Simulation summary

Task: estimate the PET-OMat-S (machine-learned potential) result for NiIr4W5 in P4/mmm (remark: without LO-TO splitting).
Answer: highest Γ-point phonon frequency 217 cm⁻¹

Task: estimate the PET-OMat-S (machine-learned potential) result for CsCaMnCl6 in C2 (remark: without LO-TO splitting).
Answer: highest Γ-point phonon frequency 327 cm⁻¹

Q: What does PET-OMat-S (machine-learned potential) give for Zn4CdS2Se3 in Imm2 (remark: without LO-TO splitting)?
A: The highest Γ-point phonon frequency is 297 cm⁻¹.

Q: What does SevenNet-0 (machine-learned potential) give for GaCoRuTa in F-43m (remark: without LO-TO splitting)?
A: The highest Γ-point phonon frequency is 159 cm⁻¹.

Task: estimate the SOGGA result for AlCuPt2 in I4/mmm (remark: without LO-TO splitting).
Answer: highest Γ-point phonon frequency 301 cm⁻¹

Task: estimate the GGA-PBEsol result for InCuAuY in F-43m (remark: without LO-TO splitting).
Answer: highest Γ-point phonon frequency 170 cm⁻¹

Q: What does MACE-MPA-0 (machine-learned potential) give for AlGa3P3Sb in R3m (remark: without LO-TO splitting)?
A: The highest Γ-point phonon frequency is 412 cm⁻¹.

Task: estimate the PET-OMAD-S (machine-learned potential) result for InTa2Se2S2 in Imm2 (remark: without LO-TO splitting).
Answer: highest Γ-point phonon frequency 353 cm⁻¹